First-principles data

Compound & Symmetry & Theory & Volume [Å³ per atom] \\
\hline
TaBi$_{2}$ & C2/m & r²SCAN & 25 \\